Ge$_{3}$SnTe$_{4}$ (space group Cm, no. 8) was studied in DFT-PBEsol, where its average bond length from Te to its 6 closest atoms equals 3.022 Å.
A free-standing 2D crystal of BiSbSeTe$_{2}$ was studied in PBEsol+D3 (remark: doubtful), where its electron affinity (EA) equals 4.21 eV.
A free-standing 2D crystal of CdCl$_{2}$ (bilayer, 180° twist, Cl on top of Cl) was studied in PBE+D3(BJ), where its interlayer binding energy of the bilayer equals 0.120 J/m2.
Within DFT-PBEsol, AlN$_{3}$Y$_{2}$ (space group P-3m1, no. 164) (remark: doubtful: it includes the strain energy of another functional's geometry) is found to have a heat of formation of -1.53 eV/atom.